MoAl5 in P6322, (10-10) surface, 12.8 Å film
functional: PBE
mean NN distance: 2.698 angstrom
film thickness measured between the outermost atomic centers: 11.39 angstrom
shortest nearest-neighbor distance: 2.597 angstrom